First-principles data

Ca2MgAu4Ga3 in P-4m2 / r²SCAN+SOC / density of states within about 0.4 eV of the Fermi energy: 0.434 states/eV per atom
SrCuMnTe₃ in No. 11 / HISS / calculated VBM–CBM gap: 0.0 eV
WMo₃Fe₈ in No. 156, neutral molybdenum vacancy (next to 12 Fe, 3 Mo and 1 W), 36-atom supercell / r²SCAN+rVV10 / density of states within about 0.4 eV of the Fermi energy: 0.775 states/eV per atom / spin polarization ratio near the Fermi energy: -1.06 % / total spin magnetic moment of the cell: 60.46 μ_B / maximum local spin moment: 2.739 μ_B
Mn₂Fe₅Co(100) surface in No. 107, 9.8 Å thick film / hybrid DFT (HSE06) (remark: doubtful: it includes the strain energy of another functional's geometry) / γ_surf: 1.7 J m⁻²
3R-CuAlO₂, zirconium substitutional on copper, 1 out of 16 / DFT (PBEsol) (remark: doubtful) / substitution energy: 0.7 eV
ZrSnS₂Te₂ in No. 156, bismuth substitutional on tin (next to 6 S), 1 out of 8 / MS-PBEl / density of states within about 0.4 eV of the Fermi energy: 0.320 states/eV per atom
Ir₄Co₅ in No. 139 / DFT (r2SCAN) / lattice parameter along the a axis: 7.824 Å / unit-cell parameter c: 3.668 Å / mass density: 15.73 g/cm³ / mean NN distance: 2.538 Å / closest atom–atom distance: 2.465 Å
Cd₃ZnSe₃Te in No. 25, neutral zinc vacancy, 32 atoms per supercell, pure elements as reference / DFT (r2SCAN) / defect formation energy: 3.1 eV
SrIrZnGa in No. 160 / r²SCAN+rVV10 / density of states within about 0.4 eV of the Fermi energy: 0.456 states/eV per atom
ullmannite-type IrBiS / hybrid DFT (HSE06) / enthalpy of formation: -0.4 eV/atom
Zr₄N₅(100) surface in No. 87, 7.2 Å thick film / hybrid DFT (HSE06) / density of states within about 0.2 eV of the Fermi energy: 0.140 states/eV per atom
AlB₂As₃ in No. 156, neutral arsenic on the aluminum site, 54-atom supercell / SCAN0 / calculated largest gap near EF: 1.254 eV / calculated occupied-unoccupied gap: 1.254 eV
Bi₂Ti₄O₁₁ in No. 2, phosphorus substitutional on oxygen (site 5 of 6), 1 out of 22 / DFT (PBEsol) / total spin magnetic moment of the cell: 1 μ_B / maximum local spin moment: 0.148 μ_B
AlIn₂GaP₃Sb in No. 6 / r²SCAN+rVV10+SOC / harmonic average of the effective mass of holes over crystal directions: 0.170 m₀ / alloy formation enthalpy from the Amm2 parent compounds In₃GaP₃Sb and Al₃GaP₃Sb: 4.974 meV per atom
CdSnGe2O6 in C2/c / DFT (PBEsol) / lowest q = 0 optical phonon frequency ν_opt (minus sign if imaginary): 22.88 1/cm
WCo4Al in P-3m1, (10-10) surface, 8.0 Å film / DFT (PBEsol) / magnetization M: 0.6 μB/atom
In₃BiTe₄ in No. 139, neutral bismuth vacancy, 32 atoms per supercell, pure elements as reference / PET-OMat-S (machine-learned potential) / defect formation energy: 0.0 eV
TaNb₃W₄ in No. 47, molybdenum substitutional on tungsten (next to 8 Nb), 12.5% Mo substitution / HISS / density of states within about 0.4 eV of the Fermi energy: 0.609 states/eV per atom
Cs2KI3 in P-3m1 / PET-OMat-S (machine-learned potential) / lowest q = 0 optical phonon frequency ν_opt (minus sign if imaginary): 30.48 1/cm
Co₂Ge₃(010) surface in No. 15, 4.9 Å thick film / DFT (r2SCAN) / density of states within about 0.2 eV of the Fermi energy: 0.512 states/eV per atom
γ-Nb4N3 in I4/mmm, P substituting for N (site 2 of 2), 1 in 15 / DFT (r2SCAN) / lattice parameter along the a axis: 4.436 Å / unit-cell parameter c: 8.729 Å / mean dopant–neighbour distance over the 6 closest atoms: 2.375 Å / relative variation of the volume per atom: 3.191 %
Hf₃Te₂ in No. 139, lead substitutional on hafnium (13-fold site), 1 out of 15 / r²SCAN+D3(BJ) / substitution energy: 1.9 eV
LaRhGe₂ in No. 63 / r²SCAN+D3(BJ)-ATM / density of states within about 0.2 eV of the Fermi energy: 0.479 states/eV per atom
PtPdZn₄(100) surface in No. 12, 8.1 Å thick film / hybrid DFT (HSE06) / electron work function: 3.8 eV